Computed values

| compound | symmetry | case | theory | remark | result | experiment |
|---|---|---|---|---|---|---|
| MnRu2CoGe2 | P3m1 | - | SevenNet-l3i5 (machine-learned potential) | - | E_form -0.20 eV per atom | - |
| Mo5Cr2 | Fmmm | ε_biax = -1% in the (001) plane | DFT-PBEsol | - | atomic volume 14.1 Å³/atom | - |
| Ti3CoPd2Ge3 | Amm2 | uniaxially strained by +2% along [001], zero transverse strain | DFT-r2SCAN | - | near-Fermi-level density of states (DOS, window half-width ≈ 0.2 eV) 0.711 states/eV per atom; E(ε) − E(0) 4.420 meV/atom; σ_uniaxial (tensile > 0) 4.675 GPa | - |
| Rh2O3(II)-type In2O3 | - | [010], [100] shear strain component = +2.25% | HSE06@PBE | - | computed minimum direct band gap 2.154 eV | unstrained In2O3 (cubic, Ia-3): band gap 2.8 eV |
| SnWO5 | I4mm | - | DFT-PBE | - | E_form -1.72 eV per atom | - |
| Sr2NbAuO6 | Fm-3m | - | MS2 | - | near-Fermi-level density of states (DOS, window half-width ≈ 0.2 eV) 0.261 states/eV per atom | - |
| CdSiN2 | R3m | ε_biax = -0.5% in the (0001) plane | DFT-PBEsol | - | lowest zone-centre optic mode frequency (negative when imaginary) 113.7 1/cm | - |
| LiSbTe2 | Pmma | - | MACE-MPA-0 (machine-learned potential) | - | atomic volume 28.8 Å³/atom | - |
| Ga2NAs | P-4m2 | - | revPBE | - | computed bandgap 0.00 eV | - |
| FeCoPdAu | Pmmm | [001], [100] shear strain component = +1.5% | DFT-PBEsol | - | computed bandgap 0.00 eV | - |
| MgSc2Se4 | - | sheet | DFT-PBE | - | EA 4.20 eV | - |
| CrB-type ZrNi | - | at a pressure of 10 GPa | DFT-r2SCAN | - | near-Fermi-level density of states (DOS, window half-width ≈ 0.2 eV) 0.570 states/eV per atom; mean Fermi velocity ⟨v_F⟩ 3.574 10⁵ m/s | - |
| Ni4Sb3S5 | R3 | - | DFT (LDA) | - | near-Fermi-level density of states (DOS, window half-width ≈ 0.4 eV) 0.531 states/eV per atom | - |
| SnGeTe2 | - | sheet | DFT (LDA) | doubtful | ionization potential 4.09 eV | - |
| TiP-type ZrAs | - | relaxed from P63/mmc | DFT-PBEsol | - | E_form -1.23 eV per atom | - |
| In5Al2GaTe8 | C2 | - | DFT-r2SCAN | - | computed bandgap 0.51 eV | - |
| chalcopyrite ZnSiAs2 | - | - | PBEsol+U | - | reciprocal of the direction-averaged inverse hole effective mass 0.166 m0 | - |
| Al3V3N8 | Pm | - | DFT-PBEsol | - | E_form -0.88 eV per atom | - |
| Hf2Zr3O10 | R-3m | +3% biaxial strain in the (11-20) plane | mBJ | - | computed bandgap 4.25 eV | - |
| HfTiO4 | I-4m2 | (001) in-plane biaxial strain of +2.4%, no out-of-plane cell relaxation | DFT (LDA) | - | computed bandgap 2.11 eV | HfTiO4 (orthorhombic, Pbcn): optical gap 3.42 eV (film, annealed, indirect allowed transition, XPS Hf:Ti 0.38:0.62, optical absorption) |
| In3GaTe2Se2 | P3m1 | - | DFT (LDA) | - | atomic volume 30.1 Å³/atom | - |
| Cu2In2Se3S | C2 | uniaxial strain ε = -0.8% along [010] | SevenNet-l3i5+D3(BJ) (machine-learned potential) | - | E(ε) − E(0) 0.133 meV/atom; σ_uniaxial (tensile > 0) -0.236 GPa | - |
| GaGe2SbS5 | P3m1 | - | rev-vdW-DF2 | - | atomic volume 20.7 Å³/atom | - |
| HfSnS4 | P-3m1 | - | optB88-vdW | - | reciprocal of the direction-averaged inverse hole effective mass 0.762 m0 | - |